Simulation summary

* Ga6Se5S in P3m1, +2.4% uniaxial strain along [1-100], other dimensions held: HSE06+D3(BJ) calculated smallest direct gap 1.588 eV, energy relative to the unstrained cell 4.471 meV/atom, uniaxial stress, positive in tension 2.532 GPa
* tetragonal SiSe2 in I4/mcm: HSE06+D3(BJ) calculated smallest direct gap 2.361 eV, energy relative to the I-42d structure 44.86 meV/atom
* orthorhombic ScZnGaO4 in Imma: r2SCAN calculated smallest direct gap 3.417 eV
* rhombohedral ZnTe in R3m: PBEsol calculated smallest direct gap 1.252 eV [experiment: ZnTe (F-43m): band gap = 2.3 eV (bulk)]
* orthorhombic MgP2 in Pna2_1: HSE06 calculated smallest direct gap 2.365 eV
* tetragonal Ba2SeH2 in I4/mmm, +1% equibiaxial strain in (100): WC calculated smallest direct gap 1.921 eV
* 3R-WS2 in R3m, +1.5% shear strain between [1-100] and [11-20]: HSE06+D3(BJ) calculated smallest direct gap 2.367 eV [experiment: unstrained WS2 (3R, R3m): smallest direct gap = 2.06 eV (77 K, A exciton transition energy, exciton binding not added)]
* tetragonal Ga2Se2Te in I4_1md, uniaxially strained by -1% along [001]: B3PW91 calculated smallest direct gap 2.991 eV